Zn2Cd2SSe2Te (space group Amm2) was studied in HSE06 (remark: doubtful: it includes the strain energy of another functional's geometry), where its energy of mixing from Cd4SSe2Te and Zn4SSe2Te in the Amm2 structure equals 14.90 meV/atom.